{"compound": "tetragonal AsBi2O8V", "space_group": "#82", "method": "TASK", "onset of the high-absorption region (α ≥ 10/μm) [eV]": 3.201, "optical reflectance for 589 nm light [%]": 16.57, "n(589 nm)": 2.373, "589 nm extinction coefficient": 0.000, "n(193 nm)": 2.409, "193 nm extinction coefficient": 1.020}
{"compound": "chalcopyrite As2MgSi", "space_group": "#122", "system": "-1.5% biaxial strain in the (100) plane", "method": "r2SCAN0", "onset of the high-absorption region (α ≥ 10/μm) [eV]": 3.717, "optical reflectance for 589 nm light [%]": 24.07, "n(589 nm)": 2.927, "589 nm extinction coefficient": 0.000, "n(193 nm)": 2.502, "193 nm extinction coefficient": 2.644}